La2MnCoSiGe (#25), superlattice with 1/1 periodicity; PBEsol; average distance between Ge and its 4 nearest neighbours 2.399 Å